First-principles data

## YMgRu in P-62m
r²SCAN results
small-sphere absorption in water over the 400–700 nm range: 14 μm²/μm³
small-sphere absorption in water over the 700–1350 nm range: 4.0 μm²/μm³

## monoclinic Y6GaS5 in C2/m, No. 12
r²SCAN results
small-sphere absorption in water over the 400–700 nm range: 28 μm²/μm³
small-sphere absorption in water over the 700–1350 nm range: 14 μm²/μm³

## cubic CaMg2In in F-43m, No. 216
r²SCAN results
small-sphere absorption in water over the 400–700 nm range: 12 μm²/μm³
small-sphere absorption in water over the 700–1350 nm range: 3.2 μm²/μm³

## cubic HfNbMo4 in F-43m, No. 216
r²SCAN results
small-sphere absorption in water over the 400–700 nm range: 7.7 μm²/μm³
small-sphere absorption in water over the 700–1350 nm range: 2.5 μm²/μm³

## orthorhombic Zr3PtC in Cmcm, No. 63
r²SCAN results
small-sphere absorption in water over the 400–700 nm range: 19 μm²/μm³
small-sphere absorption in water over the 700–1350 nm range: 4.8 μm²/μm³

## tetragonal TiNbPd14 in P4/mmm, No. 123
r²SCAN results
small-sphere absorption in water over the 400–700 nm range: 10 μm²/μm³
small-sphere absorption in water over the 700–1350 nm range: 3.3 μm²/μm³

## tetragonal Pd2NiAl in I4/mmm, No. 139
r²SCAN results
small-sphere absorption in water over the 400–700 nm range: 18 μm²/μm³
small-sphere absorption in water over the 700–1350 nm range: 4.6 μm²/μm³

## Pd3SbAs in C2/m
r²SCAN results
small-sphere absorption in water over the 400–700 nm range: 18 μm²/μm³
small-sphere absorption in water over the 700–1350 nm range: 3.8 μm²/μm³